Calculated properties

With r²SCAN + T-matrix and Boltzmann transport, we obtain for an O(As) center in gallium arsenide (off-centre O configuration, q = -1, n_def = 1 × 10^20 cm^-3, phonon–electron scattering omitted) (remark: this method missed its lab check on dopants that give free carriers; the defect's scattering is probably a little low; rough, as a distortion around the defect is nearly unstable) a mean phonon-defect scattering rate from the force-constant change alone (0.5 THz) of 1.1 ns⁻¹, a mean phonon-defect scattering rate from the force-constant change alone (1 THz) of 140 ns⁻¹, a mean phonon-defect scattering rate from the force-constant change alone (1.5 THz) of 43 ns⁻¹, a mean phonon-defect scattering rate from the force-constant change alone (2 THz) of 65 ns⁻¹, a mean phonon-defect scattering rate from the force-constant change alone (3 THz) of 100 ns⁻¹ and a mean phonon-defect scattering rate from the force-constant change alone (4 THz) of 77 ns⁻¹.
With LC-ωPBE-D3(BJ)/SMD//B3LYP-D4, we obtain for the aqueous cleavage of the Al-O bond of Al(OH)2(H2O)-OSi(OH)3 (a cluster model of a silicate of Al) by HF2⁻ with NH4⁺ (explicit solvation by 3 extra waters, 1 molar etchant in preassociated form, bond from metal to entering group formed first) (remark: this method missed its lab check; includes the metal's uptake of water; the metal may hold too few waters; forms with a further bridge, which can be much lower, were left out) a Gibbs energy of the reactant complex relative to the separated reactants (25 °C) of -21.0 kJ/mol, a Gibbs energy of the first transition state relative to the separated reactants (Al-F forms and H transfer, 25 °C) of 3.1 kJ/mol, a Gibbs energy of the first intermediate relative to the separated reactants (with the bond whole and a new group other than water on the metal, 25 °C) of -46.5 kJ/mol, a Gibbs energy of the second transition state relative to the separated reactants (Al-F forms, 25 °C) of -23.8 kJ/mol, a Gibbs energy of the second intermediate relative to the separated reactants (with the bond whole and a new group other than water on the metal, 25 °C) of -80.6 kJ/mol and a Gibbs energy of the third transition state relative to the separated reactants (H transfer, 25 °C) of -25.8 kJ/mol.
Calculations on an O atom (bonded to 1 In and 3 Ga; 3.15 Å from the defect) at an O vacancy (charge 0; the missing O was bonded to 2 Ga and 1 Zn; nearest metals Ga at 1.6 Å, Zn at 1.6 Å, Ga at 1.7 Å, Zn at 3.1 Å and In at 3.3 Å) in am-InGaZnO4 with r²SCAN (remark: not checked against measurements; a learned potential made the glass; with the core hole its sign may differ) yield an initial-state O 1s binding-energy shift (relative to its element's mean in the defect-free film) of 0.26 eV and an initial-state O 1s binding-energy shift (relative to the same atom without the defect) of -0.08 eV.
Calculations on the reaction Hf(NO3)4 → HfN4O12* (with its ring open) at a full inhibitor layer of butanethiol (bound by BuSH → C4H9S* + ½ H2; 6.1 per nm²) on Cu(111) (clean surface) (surface cell area 1.48 nm²) with optB88-vdW//r²SCAN+rVV10 (remark: not checked against measurements; a product has no bond to the surface, and might desorb; a surface atom is drawn up, over an unknown barrier) yield a reaction energy (from the separated reactants to the adsorbed products) of 0.02 eV.